First-principles data

| formula | system | functional | remark | binding energy (positive if bound) relative to 4 separate atoms of interstitial H 9.5 Å into the Si0.75Ge0.25 (Fermi level at the VBM of Si0.75Ge0.25) [eV] | binding energy (positive if bound) relative to 4 separate atoms of interstitial H 9.5 Å into the Si0.75Ge0.25 (Fermi level at mid-gap of Si0.75Ge0.25) [eV] |
|---|---|---|---|---|---|
| V_Si(H)_4 defect near the interface of a SiO2 overlayer on Si-strained Si0.75Ge0.25(110) | at a depth of 2.9 Å in the Si0.75Ge0.25 from interface 1 | HSE06 | one site in one model; includes a wider rearrangement of the stack; its rebonding leaves an atom further out short of a bond; not checked against measurements | 5.94 | 7.73 |